Simulation summary

[DFT-PBEsol] BaPt2CuGa4 [#166], neutral barium vacancy defect, calculated in a cell of 32 atoms: density of states within about 0.4 eV of the Fermi energy = 0.373 states/eV per atom
[rev-vdW-DF2] Cu3AsSe4 [#121]: density of states within about 0.4 eV of the Fermi energy = 0.487 states/eV per atom
[hybrid DFT (HSE06)] Co6ZrSi4 [P-6m2], neutral H interstitial, 33-atom cell: density of states within about 0.4 eV of the Fermi energy = 0.314 states/eV per atom
[DFT-PBEsol] Fe3Co4Ga [#123], neutral iron vacancy defect (site 3 of 3), calculated in a cell of 32 atoms: density of states within about 0.4 eV of the Fermi energy = 0.623 states/eV per atom, spin polarization around the Fermi energy = -28.47 %, total magnetization of the cell = 51.36 μB, largest single-site spin moment (m_max) = 2.753 μB
[DFT-PBEsol] Ta2W3Mo2 [#12], neutral antisite molybdenum on the tantalum sublattice, calculated in a cell of 28 atoms: density of states within about 0.4 eV of the Fermi energy = 0.481 states/eV per atom
[rMS-RPBEl] Nb5Si3 [P63/mcm], Sb substituting for Si, 1 in 12: density of states within about 0.4 eV of the Fermi energy = 0.598 states/eV per atom
[DFT (r2SCAN)] PtAg3 [I4/mmm], Au substituting for Ag (site 1 of 2), 1 in 24: density of states within about 0.4 eV of the Fermi energy = 0.271 states/eV per atom
[DFT-PBEsol] ScHf2NiCu2Al3 [Amm2], neutral Cu vacancy, 36-atom cell: density of states within about 0.4 eV of the Fermi energy = 0.618 states/eV per atom
[optB86b-vdW] VW2GeSi5 [#107], vanadium-site tantalum, on 1 of 4 sublattice sites: density of states within about 0.4 eV of the Fermi energy = 0.249 states/eV per atom
[hybrid DFT (HSE06)] Ba6PtAu2P [R3]: density of states within about 0.4 eV of the Fermi energy = 0.644 states/eV per atom
[OFR2] CaPtGe [#14], germanium-site aluminum, 12.5% Al substitution (remark: doubtful: the average over energy may be far from the value at the Fermi level itself, and can even change the other way): density of states within about 0.4 eV of the Fermi energy = 0.289 states/eV per atom
[vdW-DF2] ordered Hf0.5Zr0.5AuGe2 [#99]: density of states within about 0.4 eV of the Fermi energy = 0.441 states/eV per atom
[DFT-PBEsol] Nb6VPd [I4/mmm], Ni substituting for Pd, 1 in 4: density of states within about 0.4 eV of the Fermi energy = 1.040 states/eV per atom
[hybrid DFT (HSE06)] orthorhombic LaTiO3 [Pnma], P substituting for O (4-fold site), 1 in 24: density of states within about 0.4 eV of the Fermi energy = 0.310 states/eV per atom
[HSE12s] Ti7BiGa4N4 [#164], dopants far apart: density of states within about 0.4 eV of the Fermi energy = 0.346 states/eV per atom
[DFT (r2SCAN)] MoAl2 [#63]: density of states within about 0.4 eV of the Fermi energy = 0.275 states/eV per atom
[DFT-PBEsol] Zr2Co2Au [P4/mbm], neutral Co-on-Zr antisite, 30-atom cell: density of states within about 0.4 eV of the Fermi energy = 1.004 states/eV per atom, spin polarization around the Fermi energy = -7.81 %, largest single-site spin moment (m_max) = 1.489 μB
[DFT (LDA)] Sc2AsO [#166]: density of states within about 0.4 eV of the Fermi energy = 0.394 states/eV per atom
[hybrid DFT (HSE06)] Nb2WSe2Te4 [P3m1], neutral Nb vacancy (site 1 of 2), 36-atom cell: density of states within about 0.4 eV of the Fermi energy = 0.338 states/eV per atom
[DFT (r2SCAN)] Ti2WRu [P4/mmm], neutral W vacancy, 32-atom cell: density of states within about 0.4 eV of the Fermi energy = 0.871 states/eV per atom
[r2SCAN+SOC] SrAuSi [P-3m1]: density of states within about 0.4 eV of the Fermi energy = 0.538 states/eV per atom
[DFT (r2SCAN)] V2Pt3 [#139]: density of states within about 0.4 eV of the Fermi energy = 0.751 states/eV per atom
[BEEF-vdW] Sc3Si2 [#127]: density of states within about 0.4 eV of the Fermi energy = 0.920 states/eV per atom
[DFT-PBEsol] Pd3NiCu2 [P4/mmm]: density of states within about 0.4 eV of the Fermi energy = 1.044 states/eV per atom, spin polarization around the Fermi energy = -36.40 %, largest single-site spin moment (m_max) = 0.879 μB